Computed values

optB88-vdW//rev-vdW-DF2 predicts that the elementary step Sc(CH3CH(CH2)CH3)Cl2* → ScCl2* + CH3CH(CH2)CH3* over Al–Sc-terminated Al3Sc(111) (remark: this method puts whole depositions too far uphill) has a reaction energy with each species adsorbed separately of 0.19 eV. rev-vdW-DF2//r2SCAN+rVV10 predicts that the reaction MoCl4* → MoCl3* + Cl* (further dissociation; following MoCl5 → MoCl4* + Cl*; the grafted Mo is bonded to four Mo of the surface) on bare Mo(110) (1.12 nm² cell) (remark: not checked against measurements; other bonds change too) has a reverse activation energy of 0.69 eV. RPBE on rescaled r2SCAN geometries gives a free-standing 0.95 nm diameter [110] nanowire of CuAl2 (I4/mcm, tetragonal) (42 atoms per repeat, as Al28Cu14) a DOS at E_F of 0.308 states/(eV atom). DD-PBE0 on HSE06 geometries gives Mg on Si's site next to a vacancy of N in β-Si3N4 (P63/m) (charge 0, spin 1/2, on the N site with 3 Si at a mean 1.73 Å, about Cs symmetry, nucleus: N with 3 Si at 1.69 to 1.76 Å, 3.76 Å from the atom with the most spin, mean of 2 alike) (remark: this charge is never the stable one) a ¹⁴N Fermi contact hyperfine constant of 5.91 MHz, an axial part b of the ¹⁴N hyperfine interaction (A∥ = a_iso + 2b) of 1.70 MHz, an e²Qq/h (¹⁴N) of -2.23 MHz and a site spin magnetisation (Voronoi-cell integration) of 0.032 electrons. transition-state theory on rev-vdW-DF2//r2SCAN+rVV10 gives tricarbonyl(2,3-dimethylbutadiene)ruthenium adsorbed on a full inhibitor layer of 3-hexyne (bound by hexyne → C6H9* + ½ H2; 2.7 per nm²), less one molecule per cell, on bare Cu(111) (1.48 nm² cell, gas at 10 Pa) (remark: not checked against measurements; with estimated vibrations) a log10 θ_eq of the intact molecule at 250 °C, neglecting reactions of -8.3. RPBE ΔSCF on r2SCAN+rVV10 geometries predicts that a surface Ir atom (bonded to 5 O; 1.3 Å below the surface's top heavy atom; one of 6 alike) of clean IrO2(110) (remark: its lab check passed, but had no case like this; the thin slab distorts; its calibration, in a metal, may not carry over) has an E_B(Ir 4f7/2) (E_F = 0, calibrated to one experimental line) of 61.24 eV. CCSD(T)//ωB97X-D3(BJ) gives dissociative attachment (e + NiO → Ni + O⁻, gas phase) (remark: not checked against measurements; some of this molecule's thresholds have a large triples correction) a thermochemical threshold at 0 K of 2.68 eV. HISS predicts that Ga on Si's site in 4H-SiC (P63mc) (on the hexagonal site of Si, net spin 1 μB at charge 0 and 0 μB at charge -1) (remark: the carrier changes its orbital on the way; from an extrapolated curve; such barriers missed their lab check, and real ones can be far lower) has a height of the crossing point above the initial-state minimum in the configuration coordinate diagram, hole capture at q = -1 of 0.00 eV.